{"compound": "VAu6Cu", "space_group": "Pmmm", "method": "r2SCAN meta-GGA", "remark": "doubtful: the cells may be in different spin or electronic states, so their differences needn't come from the stated change", "density of states N(E) averaged over approximately EF ± 0.4 eV [states/eV per atom]": 0.615}